Compound  Space group  Functional  m*_DOS (electrons) [m0]  Effective density of states in the conduction band at room temperature [cm⁻³]  Energy distance to the next-lowest conduction band with the same spin orientation [eV]  Hole effective mass mp* [m0]  Valence-band density-of-states effective mass [m0]  Valence-band effective DOS at room temperature [cm⁻³]
Tl2NiO4  Ima2  r2SCAN+U  0.13  1.2e+18  2.35  2.9  4.4  2.3e+20